Calculated properties

compound; symmetry; system; functional; remark; result
IrNi2CuAl4; Pmm2; -; DFT (LDA); -; electronic DOS in a window of about ±0.4 eV centered on the Fermi energy 0.332 states/eV per atom
Sb2STe2; Cm; neutral Sb vacancy (site 4 of 4), 30-atom cell; rev-vdW-DF2; -; "calculated max. energy gap near EF 0.261 eV; calculated ε(lowest unoccupied) − ε(highest occupied) 0.000 eV"
hexagonal ScKO₂; P6₃/mmc; -; DFT (LDA); doubtful: it includes the strain energy of another functional's geometry; formation energy per atom -3.11 eV per atom
tetragonal Al₇AuLa₂; P4mm; neutral Au vacancy defect, 40-atom cell, μi = μi(pure element); MS-PBEl; doubtful: it includes the strain energy of another functional's geometry; E_f 2.59 eV